Simulation summary

With HSE06, we obtain for Zr2CAs [R3m] an enthalpy of formation of -1.10 eV per atom. Calculations on Hf3TiN3 [R3m] with OFR2 yield a DOS near E_F (about ±0.2 eV) of 0.672 states/eV per atom. With HSE06, we obtain for Mg₆Al₂N [Fm3̄m, cubic] (on the lattice of Mg6In2N) a computed band gap of 0.00 eV. With PET-MAD-S 1.6 (machine-learned potential), we obtain for BaSr₂Ca₃ [P4/mmm, tetragonal] a shear modulus (VRH average) of 5.65 GPa, a Hill-averaged Young's modulus of 14.77 GPa, a C11 of 14.16 GPa, a C12 of 11.61 GPa, a C13 of 12.49 GPa and a C33 of 14.37 GPa. Calculations on Cu₂GaSi [P4/mmm, tetragonal] (on the lattice of Ni2GaSi) with r2SCAN yield a mean distance to the closest neighbouring atom of 2.440 Å and a mean distance between the copper site and the 13 closest atoms of 2.587 Å. With r2SCAN, we obtain for La₂AgIn₃ [P3m1, trigonal] (at 3 GPa) a DOS near E_F (about ±0.2 eV) of 0.158 states/eV per atom. Calculations on Ga₂Se₂S [Cm, monoclinic] with MACE-MPA-0+D3(BJ) (machine-learned potential) yield an enthalpy of formation of -0.60 eV per atom. With vdW-DF2, we obtain for BaGeF [R3̄m, rhombohedral] a volume per atom of 26.3 Å³/atom. With PBEsol, we obtain for Zn₄Hg₂Se₄TeS [Cm, monoclinic] a lowest ω_opt(Γ) (< 0 if imaginary) of 16.83 1/cm. Calculations on ordered Sc₀.₅Al₀.₅N [P4/mmm, tetragonal] (+1.6% biaxial strain in the (001) plane) with HSE06 yield a computed smallest direct gap of 1.856 eV. With r2SCAN, we obtain for BaCaBeSb2 [Cmc21] (+1.6% biaxial strain in the (100) plane) a d_max from Sb to its first coordination shell of 2.739 Å and a strain perpendicular to the (100) plane of -1.008 %. With LDA (VWN), we obtain for TiTeSe [Cm, monoclinic] a computed band gap of 0.00 eV. With MACE-MPA-0 (machine-learned potential), we obtain for HfZn2Sb [I-4m2] a lowest ω_opt(Γ) (< 0 if imaginary) of 84.29 1/cm. Calculations on chalcopyrite copper aluminum disulfide [I4̄2d, tetragonal] with SevenNet-0 (machine-learned potential) yield a highest phonon frequency at q = 0 for the cell used in the calculation of 404.0 1/cm. Calculations on ordered Mg₀.₈Zn₀.₂Se [I4̄m2, tetragonal] with PBEsol (remark: without LO-TO splitting) yield a highest Γ-point phonon frequency of 335 1/cm. With HSE12, we obtain for GaAl₅As₆ [C222, orthorhombic] a computed band gap of 2.33 eV.